Relaxed structures from a DFT study of an adatom of F on free-standing monolayer WS2 (2H) under 2% biaxial tension

They can include metastable forms and reference structures, such as a clean host or a free molecule. Learned potentials proposed many of the starting structures, and made any amorphous part.

A slab (FS72W36, charge +2, net moment 1 μB), relaxed in r2SCAN+rVV10:
109
Lattice="19.4003 0 0 -9.7001 16.8011 0 0 0 19" pbc="T T F"
S 0.01 1.886 7.266
S 3.237 1.868 7.276
S 6.468 1.868 7.272
S 9.699 1.868 7.272
S 12.93 1.868 7.275
S 16.158 1.886 7.266
S -1.617 4.669 7.275
S 1.622 4.672 7.272
S 4.853 4.666 7.272
S 8.083 4.666 7.273
S 11.314 4.666 7.272
S 14.545 4.672 7.272
S -3.235 7.467 7.272
S 0.001 7.467 7.272
S 3.235 7.466 7.273
S 6.468 7.464 7.273
S 9.699 7.464 7.273
S 12.931 7.465 7.273
S -4.851 10.265 7.272
S -1.617 10.267 7.273
S 1.617 10.266 7.272
S 4.848 10.259 7.272
S 8.084 10.262 7.277
S 11.319 10.259 7.272
S 6.454 13.048 7.266
S 9.713 13.048 7.266
S -6.464 13.065 7.275
S -3.233 13.068 7.272
S -0.001 13.068 7.272
S 3.231 13.065 7.275
S -8.061 15.865 7.266
S -4.843 15.868 7.272
S -1.617 15.869 7.272
S 1.609 15.868 7.271
S 4.828 15.865 7.266
S 8.084 15.867 7.318
W 0.065 0.036 8.813
W 6.47 0.003 8.813
W 9.697 0.003 8.813
W 16.103 0.037 8.813
W -1.617 2.802 8.815
W 1.621 2.812 8.816
W 4.855 2.802 8.814
W 8.083 2.801 8.813
W 11.312 2.802 8.814
W 14.546 2.812 8.815
W 0.004 5.602 8.813
W 3.238 5.6 8.814
W 6.468 5.599 8.814
W 9.699 5.599 8.814
W 12.929 5.6 8.814
W 16.163 5.602 8.813
W -1.617 8.399 8.812
W 1.618 8.399 8.813
W 4.852 8.396 8.814
W 8.083 8.394 8.815
W 11.315 8.396 8.814
W 14.549 8.399 8.813
W -3.234 11.2 8.812
W 0.001 11.2 8.812
W 3.233 11.195 8.814
W 6.458 11.19 8.816
W 9.709 11.19 8.816
W 12.934 11.195 8.814
W 8.083 13.926 8.813
W -8.081 13.999 8.815
W -4.846 14.002 8.813
W -1.617 14.002 8.812
W 1.613 14.002 8.813
W 4.848 13.999 8.815
W -6.454 16.798 8.816
W 3.221 16.798 8.815
S 8.083 15.867 10.14
S 0.01 1.892 10.363
S 3.24 1.87 10.355
S 6.469 1.868 10.355
S 9.698 1.868 10.355
S 12.927 1.87 10.355
S 16.157 1.891 10.363
S -1.617 4.671 10.352
S 1.621 4.675 10.357
S 4.853 4.667 10.355
S 8.083 4.666 10.354
S 11.314 4.667 10.355
S 14.546 4.675 10.356
S -3.234 7.467 10.353
S 0 7.468 10.353
S 3.234 7.466 10.354
S 6.467 7.463 10.356
S 9.7 7.463 10.356
S 12.933 7.466 10.354
S -4.849 10.266 10.353
S -1.617 10.267 10.351
S 1.616 10.266 10.353
S 4.845 10.258 10.357
S 8.083 10.259 10.356
S 11.322 10.258 10.357
S 6.45 13.046 10.363
S 9.717 13.046 10.363
S -6.463 13.065 10.353
S -3.232 13.067 10.353
S -0.001 13.067 10.353
S 3.229 13.065 10.353
S -8.056 15.863 10.363
S -4.84 15.867 10.357
S -1.617 15.868 10.353
S 1.607 15.867 10.356
S 4.823 15.863 10.363
F 8.082 15.864 11.734

A slab (FS72W36, charge +1), relaxed in r2SCAN+rVV10:
109
Lattice="19.4003 0 0 -9.7001 16.8011 0 0 0 19" pbc="T T F"
S 0.01 1.887 7.262
S 3.239 1.869 7.27
S 6.469 1.869 7.265
S 9.699 1.869 7.264
S 12.93 1.869 7.269
S 16.159 1.887 7.262
S -1.616 4.672 7.268
S 1.622 4.674 7.266
S 4.854 4.668 7.265
S 8.084 4.667 7.265
S 11.315 4.668 7.264
S 14.546 4.674 7.265
S -3.233 7.469 7.264
S 0.001 7.469 7.264
S 3.235 7.467 7.265
S 6.468 7.464 7.265
S 9.7 7.464 7.265
S 12.933 7.467 7.265
S -4.848 10.266 7.264
S -1.616 10.267 7.264
S 1.616 10.266 7.264
S 4.847 10.259 7.266
S 8.084 10.262 7.271
S 11.322 10.259 7.266
S 6.454 13.049 7.262
S 9.714 13.049 7.262
S -6.461 13.065 7.269
S -3.231 13.067 7.264
S -0.001 13.067 7.264
S 3.229 13.064 7.269
S -8.06 15.865 7.262
S -4.84 15.868 7.266
S -1.616 15.868 7.265
S 1.609 15.868 7.265
S 4.829 15.865 7.262
S 8.084 15.868 7.305
W 0.062 0.035 8.809
W 6.471 0.003 8.808
W 9.697 0.003 8.808
W 16.107 0.035 8.809
W -1.616 2.806 8.81
W 1.622 2.814 8.811
W 4.856 2.803 8.809
W 8.084 2.801 8.808
W 11.312 2.803 8.809
W 14.547 2.814 8.81
W -3.236 5.605 8.808
W 0.004 5.605 8.808
W 3.238 5.602 8.808
W 6.468 5.6 8.808
W 9.7 5.6 8.808
W 12.93 5.602 8.808
W -4.849 8.4 8.807
W -1.616 8.401 8.807
W 1.617 8.4 8.807
W 4.851 8.396 8.809
W 8.084 8.395 8.81
W 11.317 8.396 8.809
W -6.463 11.195 8.809
W -3.232 11.2 8.807
W 0 11.2 8.807
W 3.231 11.195 8.809
W 6.458 11.19 8.811
W 9.711 11.19 8.811
W 8.084 13.93 8.809
W -8.078 13.998 8.811
W -4.843 14.001 8.809
W -1.616 14.001 8.807
W 1.611 14.001 8.808
W 4.846 13.998 8.81
W -6.452 16.798 8.811
W 3.22 16.798 8.81
S 8.084 15.867 10.136
S -1.616 4.675 10.349
S -1.616 10.267 10.349
S 3.227 13.063 10.35
S 0.011 1.894 10.358
S 3.242 1.871 10.352
S 6.471 1.869 10.352
S 9.698 1.869 10.352
S 12.926 1.871 10.351
S 16.157 1.894 10.357
S 1.622 4.678 10.353
S 4.854 4.668 10.352
S 8.084 4.667 10.351
S 11.315 4.668 10.352
S 14.546 4.678 10.352
S -3.233 7.47 10.351
S 0.001 7.47 10.351
S 3.234 7.467 10.351
S 6.468 7.463 10.353
S 9.701 7.463 10.352
S 12.934 7.467 10.351
S -4.847 10.266 10.351
S 1.615 10.266 10.351
S 4.844 10.257 10.353
S 8.084 10.258 10.352
S 11.325 10.257 10.354
S 6.45 13.045 10.358
S 9.719 13.045 10.358
S -6.459 13.063 10.35
S -3.23 13.066 10.351
S -0.002 13.066 10.351
S -8.054 15.863 10.358
S -4.837 15.866 10.353
S -1.616 15.868 10.351
S 1.605 15.867 10.353
S 4.822 15.863 10.358
F 8.085 15.865 11.738

A slab (FS72W36, net moment 1 μB), relaxed in r2SCAN+rVV10:
109
Lattice="19.4003 0 0 -9.7001 16.8011 0 0 0 19" pbc="T T F"
S -0.001 1.868 7.116
S 3.233 1.864 7.117
S 6.467 1.865 7.115
S 9.701 1.865 7.116
S 12.935 1.864 7.117
S 16.169 1.868 7.116
S -1.616 4.668 7.114
S 1.617 4.669 7.112
S 4.851 4.665 7.113
S 8.084 4.665 7.113
S 11.318 4.665 7.113
S 14.551 4.669 7.113
S -3.232 7.469 7.113
S 0 7.469 7.113
S 3.233 7.467 7.112
S 6.467 7.465 7.112
S 9.701 7.465 7.112
S 12.935 7.467 7.112
S -4.849 10.268 7.114
S -1.616 10.269 7.114
S 1.617 10.268 7.114
S 4.849 10.266 7.113
S 8.084 10.266 7.113
S 11.32 10.266 7.113
S -6.466 13.069 7.118
S -3.233 13.069 7.116
S 0.001 13.069 7.117
S 3.234 13.069 7.118
S 6.465 13.066 7.115
S 9.703 13.066 7.115
S -8.083 15.867 7.122
S -4.85 15.867 7.118
S -1.616 15.868 7.117
S 1.618 15.867 7.119
S 4.851 15.867 7.122
S 8.084 15.871 7.115
W 0.001 0.007 8.666
W 6.467 0 8.659
W 9.701 0 8.659
W 16.167 0.007 8.666
W -1.616 2.803 8.658
W 1.617 2.804 8.655
W 4.85 2.799 8.656
W 8.084 2.799 8.656
W 11.318 2.799 8.657
W 14.551 2.804 8.656
W -3.233 5.602 8.655
W 0.001 5.602 8.655
W 3.234 5.601 8.654
W 6.467 5.599 8.654
W 9.701 5.599 8.654
W 12.934 5.601 8.654
W -4.849 8.401 8.655
W -1.616 8.401 8.655
W 1.617 8.401 8.655
W 4.85 8.399 8.654
W 8.084 8.399 8.654
W 11.318 8.399 8.654
W -6.466 11.2 8.657
W -3.233 11.201 8.657
W 0.001 11.201 8.657
W 3.234 11.2 8.657
W 6.465 11.196 8.655
W 9.703 11.196 8.655
W -8.083 14 8.661
W -4.849 14.001 8.659
W -1.616 14.001 8.659
W 1.617 14.001 8.66
W 4.851 14 8.662
W 8.084 13.993 8.653
W -6.466 16.799 8.661
W 3.234 16.799 8.662
S 0.005 1.878 10.201
S 3.233 1.869 10.199
S 6.467 1.868 10.199
S 9.701 1.868 10.199
S 12.935 1.869 10.2
S 16.163 1.879 10.201
S -1.616 4.671 10.198
S 1.618 4.671 10.197
S 4.85 4.667 10.196
S 8.084 4.667 10.197
S 11.318 4.667 10.197
S 14.551 4.671 10.197
S -3.233 7.468 10.197
S 0.001 7.468 10.197
S 3.234 7.466 10.196
S 6.467 7.466 10.196
S 9.701 7.466 10.196
S 12.934 7.467 10.196
S -4.849 10.266 10.198
S -1.616 10.267 10.198
S 1.617 10.266 10.198
S 4.849 10.263 10.198
S 8.084 10.264 10.196
S 11.319 10.263 10.197
S -6.465 13.065 10.201
S -3.232 13.066 10.201
S 0 13.066 10.201
S 3.233 13.065 10.201
S 6.464 13.059 10.199
S 9.704 13.06 10.199
S -8.079 15.865 10.206
S -4.848 15.867 10.202
S -1.616 15.868 10.201
S 1.616 15.867 10.202
S 4.847 15.865 10.207
S 8.084 15.898 10.172
F 8.083 16.635 11.888

A slab (FS72W36, net moment 1 μB), relaxed in r2SCAN+rVV10:
109
Lattice="19.4003 0 0 -9.7001 16.8011 0 0 0 19" pbc="T T F"
S -0.006 1.871 7.124
S 3.225 1.871 7.119
S 6.46 1.871 7.115
S 9.693 1.871 7.115
S 12.927 1.871 7.116
S 16.161 1.873 7.117
S -1.621 4.67 7.121
S 1.611 4.67 7.121
S 4.843 4.671 7.118
S 8.076 4.671 7.115
S 11.31 4.672 7.114
S 14.545 4.673 7.116
S -3.238 7.471 7.117
S -0.005 7.47 7.119
S 3.228 7.471 7.119
S 6.46 7.472 7.117
S 9.693 7.472 7.115
S 12.929 7.471 7.115
S -4.854 10.27 7.115
S -1.621 10.27 7.117
S 1.612 10.27 7.119
S 4.844 10.271 7.12
S 8.076 10.273 7.118
S 11.314 10.27 7.114
S -6.471 13.071 7.116
S -3.238 13.07 7.115
S -0.005 13.07 7.117
S 3.229 13.071 7.12
S 6.46 13.072 7.123
S 9.697 13.071 7.116
S -8.088 15.869 7.117
S -4.854 15.87 7.115
S -1.622 15.871 7.115
S 1.609 15.87 7.116
S 4.842 15.871 7.117
S 8.081 15.87 7.117
W 0.001 0 8.667
W 3.231 0.001 8.657
W 6.462 0.004 8.656
W 9.693 0.004 8.657
W 12.923 0.004 8.657
W 16.154 0.008 8.655
W 1.61 2.804 8.664
W 4.844 2.804 8.659
W 8.077 2.804 8.657
W 11.31 2.805 8.656
W 14.542 2.808 8.658
W 17.777 2.804 8.664
W -0.005 5.605 8.662
W 3.228 5.604 8.661
W 6.461 5.604 8.658
W 9.694 5.605 8.656
W 12.927 5.605 8.657
W 16.161 5.605 8.659
W -1.622 8.404 8.659
W 1.611 8.404 8.661
W 4.845 8.404 8.661
W 8.078 8.405 8.658
W 11.312 8.404 8.656
W 14.545 8.404 8.657
W -3.238 11.204 8.658
W -0.005 11.204 8.659
W 3.227 11.204 8.661
W 6.46 11.205 8.663
W 9.699 11.202 8.656
W 12.93 11.203 8.657
W -8.087 14.003 8.659
W -4.854 14.003 8.657
W -1.622 14.004 8.657
W 1.61 14.005 8.659
W 4.844 14.005 8.663
W 8.084 14 8.667
S -0.006 1.874 10.208
S 3.229 1.868 10.201
S 6.461 1.87 10.199
S 9.693 1.871 10.198
S 12.925 1.872 10.198
S 16.156 1.877 10.201
S -1.624 4.673 10.203
S 1.612 4.672 10.204
S 4.845 4.67 10.201
S 8.078 4.671 10.199
S 11.31 4.671 10.198
S 14.542 4.674 10.2
S -3.24 7.472 10.201
S -0.006 7.472 10.203
S 3.228 7.471 10.203
S 6.462 7.471 10.201
S 9.695 7.471 10.199
S 12.927 7.471 10.199
S -4.855 10.271 10.199
S -1.622 10.271 10.201
S 1.61 10.271 10.203
S 4.844 10.27 10.204
S 8.081 10.271 10.201
S 11.314 10.269 10.198
S -6.469 13.069 10.2
S -3.238 13.071 10.199
S -0.007 13.071 10.201
S 3.225 13.071 10.203
S 6.458 13.069 10.208
S 9.702 13.061 10.202
S -8.076 15.869 10.202
S -4.852 15.87 10.199
S -1.623 15.872 10.199
S 1.607 15.872 10.2
S 4.836 15.872 10.201
S 8.104 15.855 10.172
F 8.74 15.48 11.886

A slab (FS72W36, charge +1), relaxed in HSE06:
109
Lattice="19.3326 0 0 -9.6663 16.7425 0 0 0 19" pbc="T T F"
S 0.011 1.881 7.275
S 3.228 1.864 7.284
S 6.446 1.862 7.279
S 9.664 1.862 7.278
S 12.884 1.864 7.282
S 16.101 1.882 7.274
S -1.611 4.656 7.282
S 1.616 4.659 7.279
S 4.836 4.651 7.279
S 8.055 4.65 7.279
S 11.274 4.651 7.278
S 14.494 4.66 7.277
S -3.222 7.443 7.277
S 0 7.443 7.278
S 3.222 7.441 7.279
S 6.444 7.437 7.278
S 9.665 7.437 7.277
S 12.888 7.441 7.278
S -4.831 10.23 7.277
S -1.611 10.232 7.279
S 1.609 10.23 7.278
S 4.827 10.222 7.277
S 8.055 10.224 7.281
S 11.283 10.222 7.277
S -6.439 13.019 7.282
S -3.22 13.021 7.278
S -0.002 13.021 7.278
S 3.218 13.02 7.281
S 6.432 13.001 7.272
S 9.681 13 7.272
S -8.032 15.811 7.275
S -4.823 15.812 7.279
S -1.611 15.813 7.278
S 1.602 15.813 7.278
S 4.811 15.812 7.274
S 8.055 15.812 7.331
W 0.065 0.037 8.82
W 6.449 0.002 8.817
W 9.663 0.002 8.817
W 16.048 0.037 8.818
W -1.611 2.795 8.818
W 1.616 2.805 8.819
W 4.839 2.793 8.819
W 8.055 2.791 8.817
W 11.272 2.793 8.817
W 14.496 2.805 8.818
W -3.226 5.586 8.816
W 0.003 5.586 8.817
W 3.226 5.583 8.817
W 6.445 5.58 8.817
W 9.665 5.58 8.817
W 12.884 5.583 8.816
W -4.833 8.371 8.816
W -1.611 8.372 8.816
W 1.611 8.372 8.816
W 4.833 8.367 8.817
W 8.055 8.364 8.817
W 11.277 8.366 8.816
W 6.434 11.15 8.816
W 9.677 11.149 8.817
W -6.442 11.155 8.816
W -3.222 11.161 8.816
W 0 11.162 8.816
W 3.219 11.156 8.816
W -8.051 13.948 8.818
W 4.831 13.95 8.816
W 8.057 13.876 8.816
W -4.826 13.952 8.817
W -1.611 13.952 8.817
W 1.605 13.953 8.816
W -6.429 16.739 8.819
W 3.208 16.739 8.817
S 8.056 15.809 10.147
S 0.013 1.891 10.362
S 3.23 1.865 10.355
S 6.448 1.862 10.356
S 9.664 1.862 10.356
S 12.881 1.865 10.353
S 16.098 1.89 10.362
S -1.612 4.658 10.353
S 1.616 4.663 10.357
S 4.836 4.652 10.356
S 8.055 4.65 10.355
S 11.274 4.652 10.355
S 14.494 4.662 10.356
S -3.222 7.444 10.355
S 0 7.445 10.355
S 3.222 7.442 10.355
S 6.444 7.438 10.355
S 9.666 7.437 10.355
S 12.888 7.441 10.354
S -4.831 10.23 10.354
S -1.611 10.232 10.353
S 1.609 10.231 10.354
S 4.826 10.222 10.355
S 8.055 10.221 10.353
S 11.285 10.22 10.356
S -6.437 13.017 10.353
S -3.219 13.02 10.355
S -0.001 13.021 10.355
S 3.217 13.019 10.351
S 6.426 12.995 10.359
S 9.686 12.994 10.361
S -8.021 15.807 10.361
S -4.82 15.811 10.357
S -1.61 15.812 10.355
S 1.6 15.811 10.356
S 4.802 15.808 10.36
F 8.057 15.805 11.728

A slab (FS72W36, net moment 1 μB), relaxed in HSE06:
109
Lattice="19.3326 0 0 -9.6663 16.7425 0 0 0 19" pbc="T T F"
S -0.001 1.862 7.115
S 3.221 1.859 7.113
S 6.444 1.86 7.11
S 9.667 1.86 7.11
S 12.89 1.858 7.113
S 16.112 1.862 7.115
S 4.833 4.65 7.109
S 8.055 4.65 7.108
S 11.278 4.65 7.108
S -1.611 4.652 7.111
S 1.611 4.653 7.109
S 14.5 4.653 7.109
S -3.221 7.443 7.108
S 0 7.443 7.109
S 3.222 7.442 7.108
S 6.444 7.441 7.108
S 9.667 7.441 7.107
S 12.889 7.442 7.107
S -4.832 10.234 7.109
S -1.611 10.234 7.11
S 1.611 10.233 7.11
S 4.831 10.231 7.109
S 8.055 10.232 7.109
S 11.279 10.231 7.108
S -6.445 13.024 7.113
S -3.222 13.024 7.111
S 0.001 13.024 7.112
S 3.223 13.024 7.115
S 6.443 13.021 7.113
S 9.668 13.022 7.112
S -8.057 15.814 7.119
S -4.834 15.813 7.114
S -1.611 15.813 7.112
S 1.612 15.813 7.114
S 4.835 15.813 7.12
S 8.055 15.817 7.12
W 6.444 0.001 8.649
W 9.666 0.001 8.649
W 1.611 2.796 8.648
W 4.833 2.791 8.647
W 8.055 2.791 8.647
W 11.278 2.791 8.647
W 14.5 2.796 8.648
W -3.222 5.584 8.646
W 0 5.584 8.647
W 3.223 5.582 8.646
W 6.444 5.581 8.645
W 9.667 5.581 8.645
W 12.888 5.582 8.645
W -4.833 8.373 8.645
W -1.611 8.373 8.646
W 1.611 8.373 8.646
W 4.833 8.371 8.645
W 8.055 8.37 8.644
W 11.278 8.371 8.644
W -6.444 11.161 8.647
W -3.222 11.163 8.647
W 0 11.163 8.648
W 3.222 11.161 8.648
W 6.442 11.158 8.647
W 9.669 11.158 8.646
W 8.055 13.943 8.648
W -4.832 13.953 8.65
W -1.611 13.953 8.649
W 0.002 0.009 8.662
W 3.222 0 8.653
W 12.888 -0.001 8.653
W 16.108 0.009 8.662
W -1.611 2.794 8.652
W -8.055 13.952 8.653
W 1.61 13.953 8.651
W 4.833 13.952 8.654
S 0.006 1.875 10.19
S 3.222 1.864 10.186
S 6.444 1.862 10.185
S 9.666 1.862 10.185
S 12.889 1.864 10.186
S 16.105 1.876 10.19
S -1.611 4.656 10.186
S 1.612 4.656 10.184
S 4.834 4.652 10.183
S 8.056 4.652 10.182
S 11.277 4.652 10.182
S 14.499 4.656 10.184
S -3.222 7.444 10.183
S 0 7.444 10.184
S 3.222 7.442 10.183
S 6.445 7.44 10.182
S 9.667 7.441 10.181
S 12.889 7.442 10.182
S -4.833 10.232 10.184
S -1.611 10.232 10.184
S 1.61 10.231 10.185
S 4.832 10.228 10.184
S 8.056 10.228 10.182
S 11.279 10.228 10.183
S -6.442 13.02 10.187
S -3.221 13.022 10.186
S -0.001 13.022 10.186
S 3.22 13.02 10.188
S 6.44 13.013 10.188
S 9.671 13.013 10.187
S -8.049 15.81 10.194
S -4.831 15.813 10.188
S -1.611 15.813 10.186
S 1.609 15.813 10.188
S 4.827 15.81 10.194
S 8.055 15.839 10.166
F 8.054 16.51 11.893

A slab (FS72W36, charge -1), relaxed in r2SCAN+rVV10:
109
Lattice="19.4003 0 0 -9.7001 16.8011 0 0 0 19" pbc="T T F"
S 0.001 1.863 7.138
S 3.228 1.87 7.131
S 6.465 1.865 7.134
S 9.701 1.864 7.136
S 12.936 1.865 7.134
S 16.173 1.87 7.131
S -1.614 4.667 7.14
S 1.615 4.667 7.141
S 4.848 4.668 7.137
S 8.083 4.667 7.136
S 11.319 4.668 7.136
S 14.554 4.669 7.137
S -3.231 7.468 7.141
S 0 7.468 7.143
S 3.232 7.468 7.142
S 6.464 7.468 7.137
S 9.7 7.469 7.134
S 12.937 7.468 7.137
S -4.848 10.269 7.141
S -1.615 10.267 7.144
S 1.616 10.266 7.144
S 4.849 10.269 7.141
S 8.078 10.27 7.131
S 11.323 10.27 7.131
S -6.469 13.068 7.138
S -3.233 13.065 7.14
S 0.001 13.065 7.142
S 3.234 13.065 7.14
S 6.47 13.069 7.138
S 9.701 13.077 7.128
S -8.092 15.862 7.128
S -4.85 15.861 7.131
S -1.616 15.864 7.137
S 1.617 15.864 7.137
S 4.85 15.861 7.131
S 8.092 15.862 7.129
W -1.613 2.798 8.679
W 1.615 2.797 8.679
W 4.847 2.798 8.674
W 8.083 2.799 8.676
W 11.319 2.799 8.676
W 14.554 2.798 8.674
W -3.231 5.6 8.681
W 0.001 5.6 8.683
W 3.233 5.6 8.681
W 6.466 5.601 8.678
W 9.701 5.601 8.676
W 12.936 5.601 8.678
W -4.849 8.402 8.681
W -1.616 8.4 8.685
W 1.617 8.4 8.685
W 4.85 8.401 8.681
W 8.083 8.404 8.674
W 11.318 8.404 8.674
W -6.468 11.203 8.679
W -3.233 11.2 8.684
W 0.001 11.2 8.685
W 3.234 11.2 8.684
W 6.468 11.204 8.679
W 9.7 11.213 8.661
W -4.853 13.999 8.679
W -1.617 13.999 8.681
W 1.618 13.999 8.681
W 4.854 13.999 8.679
W 8.093 14.006 8.683
W 11.308 14.006 8.683
W -6.477 16.795 8.662
W -3.236 16.798 8.674
W 0 16.798 8.678
W 3.237 16.799 8.674
W 6.477 16.795 8.662
W 9.7 16.79 8.682
S 0.001 1.857 10.222
S 3.229 1.855 10.214
S 6.463 1.864 10.215
S 9.701 1.866 10.217
S 12.938 1.864 10.215
S 16.172 1.855 10.214
S -1.616 4.663 10.223
S 1.617 4.663 10.223
S 4.85 4.663 10.219
S 8.084 4.667 10.217
S 11.318 4.667 10.217
S 14.552 4.663 10.219
S -3.234 7.466 10.224
S 0 7.466 10.226
S 3.235 7.466 10.224
S 6.47 7.469 10.22
S 9.7 7.471 10.215
S 12.931 7.469 10.219
S -4.853 10.269 10.223
S -1.617 10.267 10.226
S 1.618 10.267 10.227
S 4.854 10.269 10.223
S 8.092 10.278 10.214
S 11.309 10.277 10.213
S -6.474 13.071 10.222
S -3.237 13.069 10.223
S 0.001 13.068 10.224
S 3.238 13.069 10.223
S 6.475 13.071 10.222
S 9.701 13.083 10.234
S -8.096 15.86 10.232
S -4.863 15.869 10.213
S -1.62 15.868 10.219
S 1.621 15.868 10.219
S 4.863 15.869 10.213
S 8.095 15.86 10.231
F 9.697 14.923 11.872

A slab (FS72W36, charge -1), relaxed in HSE06:
109
Lattice="19.3326 0 0 -9.6663 16.7425 0 0 0 19" pbc="T T F"
S 0 1.855 7.134
S 3.216 1.862 7.125
S 6.442 1.859 7.127
S 9.666 1.859 7.128
S 12.891 1.859 7.127
S 16.117 1.862 7.126
S -1.609 4.65 7.133
S 1.609 4.65 7.133
S 4.831 4.652 7.129
S 8.054 4.652 7.128
S 11.279 4.652 7.128
S 14.502 4.651 7.129
S -3.22 7.442 7.133
S 0 7.441 7.134
S 3.221 7.442 7.133
S 6.442 7.443 7.129
S 9.666 7.444 7.127
S 12.891 7.443 7.129
S -4.832 10.234 7.132
S -1.611 10.231 7.134
S 1.611 10.231 7.134
S 4.833 10.234 7.133
S 8.051 10.237 7.125
S 11.282 10.236 7.125
S -6.448 13.024 7.133
S -3.224 13.02 7.132
S 0 13.02 7.132
S 3.224 13.02 7.132
S 6.448 13.024 7.133
S 9.666 13.033 7.125
S -8.065 15.806 7.125
S -4.835 15.806 7.125
S -1.612 15.809 7.129
S 1.612 15.81 7.129
S 4.835 15.806 7.126
S 8.065 15.807 7.125
W -1.609 2.788 8.668
W 1.609 2.788 8.668
W 4.83 2.788 8.662
W 8.054 2.79 8.663
W 11.278 2.79 8.663
W 14.503 2.788 8.663
W -3.221 5.58 8.668
W 0 5.58 8.67
W 3.221 5.58 8.668
W 6.443 5.582 8.665
W 9.666 5.582 8.663
W 12.89 5.582 8.665
W -4.833 8.373 8.668
W -1.611 8.371 8.67
W 1.611 8.371 8.67
W 4.833 8.373 8.668
W 8.055 8.375 8.663
W 11.278 8.375 8.663
W -6.445 11.165 8.668
W -3.222 11.162 8.67
W 0 11.161 8.67
W 3.222 11.162 8.67
W 6.445 11.165 8.668
W 9.667 11.175 8.653
W -4.836 13.951 8.667
W -1.612 13.951 8.668
W 1.612 13.951 8.668
W 4.836 13.951 8.668
W 8.064 13.958 8.676
W 11.268 13.957 8.676
W -6.455 16.736 8.653
W -3.225 16.74 8.662
W 0 16.741 8.665
W 3.225 16.741 8.663
W 6.455 16.736 8.653
W 9.666 16.732 8.675
S 3.218 1.848 10.199
S 16.115 1.849 10.199
S 0 1.853 10.208
S 6.441 1.858 10.198
S 9.666 1.86 10.2
S 12.892 1.858 10.199
S -1.611 4.647 10.206
S 1.611 4.647 10.206
S 4.832 4.647 10.202
S 14.5 4.647 10.202
S 8.055 4.651 10.2
S 11.277 4.651 10.2
S -3.223 7.44 10.205
S 0 7.44 10.207
S 3.223 7.44 10.205
S 6.447 7.444 10.202
S 9.666 7.445 10.199
S 12.886 7.444 10.202
S -4.835 10.233 10.205
S -1.611 10.232 10.207
S 1.612 10.232 10.207
S 4.836 10.233 10.205
S 8.063 10.242 10.199
S 11.27 10.242 10.199
S -6.45 13.025 10.207
S -3.225 13.023 10.205
S 0 13.023 10.205
S 3.225 13.023 10.205
S 6.45 13.025 10.208
S 9.666 13.037 10.221
S -8.067 15.805 10.219
S -4.845 15.814 10.198
S -1.614 15.813 10.202
S 1.614 15.813 10.202
S 4.845 15.814 10.199
S 8.068 15.805 10.22
F 9.664 14.874 11.875

A slab (FS72W36, charge -2, net moment 1 μB), relaxed in r2SCAN+rVV10:
109
Lattice="19.4003 0 0 -9.7001 16.8011 0 0 0 19" pbc="T T F"
S -0.01 1.862 7.093
S 3.23 1.863 7.095
S 6.466 1.864 7.098
S 9.702 1.865 7.098
S 12.937 1.863 7.095
S 16.177 1.862 7.095
S -1.618 4.662 7.103
S 1.61 4.667 7.097
S 4.848 4.666 7.096
S 8.083 4.665 7.099
S 11.319 4.665 7.099
S 14.556 4.667 7.097
S -3.231 7.464 7.104
S -0.002 7.466 7.103
S 3.23 7.467 7.1
S 6.465 7.467 7.099
S 9.702 7.468 7.099
S 12.935 7.467 7.1
S -4.849 10.267 7.102
S -1.617 10.266 7.104
S 1.615 10.267 7.103
S 4.848 10.269 7.099
S 8.083 10.269 7.096
S 11.319 10.267 7.098
S -6.467 13.069 7.1
S -3.233 13.066 7.102
S 0.001 13.067 7.103
S 3.233 13.07 7.1
S 6.464 13.071 7.093
S 9.703 13.072 7.093
S -8.088 15.87 7.099
S -4.852 15.866 7.099
S -1.617 15.866 7.101
S 1.62 15.866 7.101
S 4.856 15.871 7.102
S 8.083 15.879 7.092
W 3.229 -0.001 8.636
W 6.465 -0.001 8.637
W 9.702 -0.001 8.638
W 12.938 0.001 8.638
W 16.179 0.006 8.646
W 19.39 0.006 8.644
W 1.603 2.792 8.626
W 4.847 2.799 8.633
W 8.084 2.798 8.637
W 11.321 2.797 8.635
W 14.562 2.793 8.628
W 17.784 2.787 8.647
W -3.232 5.595 8.641
W -0.004 5.597 8.64
W 3.231 5.597 8.635
W 6.465 5.599 8.636
W 9.701 5.599 8.637
W 12.937 5.599 8.636
W -4.85 8.399 8.641
W -1.616 8.399 8.643
W 1.614 8.399 8.64
W 4.848 8.401 8.638
W 8.083 8.402 8.636
W 11.318 8.401 8.638
W -6.468 11.201 8.638
W -3.234 11.2 8.642
W 0 11.2 8.642
W 3.233 11.203 8.639
W 6.467 11.205 8.633
W 9.7 11.204 8.633
W -8.086 14.005 8.636
W -4.851 14.001 8.639
W -1.617 14.001 8.641
W 1.618 14.001 8.64
W 4.853 14.003 8.637
W 8.083 14.015 8.624
S -0.013 1.858 10.194
S 3.221 1.867 10.17
S 6.463 1.866 10.174
S 9.703 1.867 10.175
S 12.944 1.868 10.174
S 16.18 1.858 10.195
S -1.617 4.658 10.182
S 1.612 4.655 10.172
S 4.847 4.665 10.173
S 8.082 4.666 10.174
S 11.32 4.664 10.173
S 14.554 4.656 10.175
S -3.233 7.463 10.18
S 0 7.464 10.18
S 3.232 7.463 10.176
S 6.466 7.466 10.174
S 9.7 7.467 10.175
S 12.933 7.464 10.178
S -4.851 10.268 10.179
S -1.618 10.267 10.181
S 1.618 10.266 10.179
S 4.853 10.271 10.175
S 8.083 10.271 10.171
S 11.314 10.269 10.175
S -6.471 13.07 10.176
S -3.234 13.068 10.179
S 0.001 13.069 10.179
S 3.237 13.07 10.178
S 6.475 13.076 10.171
S 9.693 13.077 10.17
S -8.09 15.871 10.178
S -4.853 15.869 10.176
S -1.618 15.869 10.177
S 1.621 15.868 10.177
S 4.858 15.872 10.178
S 8.084 15.883 10.193
F 17.796 0.923 11.908
